Computed values

Q: What does r2SCAN give for a (010)-oriented surface of calcium scandium osmium oxide Ca2ScOsO6 in P2_1/c (5.6 Å thick film) (remark: not the ground state)?
A: The electron affinity is 3.58 eV.

Task: estimate the r2SCAN+D4 result for the (10-10) surface of CsMgI3 in P63/mmc (14.1 Å film).
Answer: electron affinity 1.58 eV

Task: estimate the HISS result for the (001) surface of TiSnS4 in P21/c (6.1 Å film) (remark: doubtful: the cells may differ in a second way, such as a distortion that only some of them made, so their differences needn't come from the stated change).
Answer: electron affinity 4.05 eV

Task: estimate the r2SCAN+SOC result for a (100)-oriented surface of HfS (hafnium monosulfide) in I4_1md (11.8 Å thick film).
Answer: electron affinity 4.12 eV

Q: What does LDA give for a (110)-oriented surface of thallium zirconium bromide Tl2ZrBr6 in C2/m (11.9 Å thick film) (remark: doubtful: the cells may differ in a second way, such as a distortion that only some of them made, so their differences needn't come from the stated change)?
A: The electron affinity is 4.27 eV.

Q: What does HISS give for a nanosheet of Mo1 S1 Se1 in R3m (4-layer slab) (remark: doubtful)?
A: The electron affinity is 3.63 eV.

Task: estimate the r2SCAN result for the (100) ordered Ga0.4Al0.6Sb surface in I-4m2 (8.7 Å thick film).
Answer: electron affinity 3.99 eV

Q: What does HISS give for a chlorine substitutional on fluorine in a sheet of F2 O6 P2 Zr1 (1 of 6 replaced) (remark: doubtful)?
A: The electron affinity is 2.60 eV.

Q: What does HISS give for a (010)-oriented surface of lanthanum tungsten nitride La2WN4 in Fddd (5.3 Å thick film)?
A: The electron affinity is 2.87 eV.

Task: estimate the vdW-DF2 result for the (010) surface of Ga2AlPAs2 in Imm2 (4.0 Å film).
Answer: electron affinity 3.66 eV

Q: What does LDA give for the (010) Br1 Cs1 Hg1 I2 surface in P2_1/m (13.4 Å thick film)?
A: The electron affinity is 4.05 eV.

Q: What does HSE12s give for the (11-20) Pd2 Se6 Te1 surface in P-31m (10.1 Å thick film)?
A: The electron affinity is 4.81 eV.

Task: estimate the r2SCAN result for the (010) La3 N1 P1 Sb1 surface in P2_1/m (12.9 Å thick film).
Answer: electron affinity 2.48 eV

Q: What does r2SCAN+rVV10 give for a (010)-oriented surface of KMnF4 (potassium tetrafluoromanganate(III)) in P2_1/c (11.5 Å thick film)?
A: The electron affinity is 4.10 eV.

Q: What does PBEsol give for the (010) ordered AlAs0.5Sb0.5 surface in Pmc2_1 (21.7 Å thick film)?
A: The electron affinity is 4.17 eV.

Q: What does PBEsol give for the (11-20) Cd1 In1 Sb1 Se1 surface in R3m (11.2 Å thick film)?
A: The electron affinity is 4.14 eV.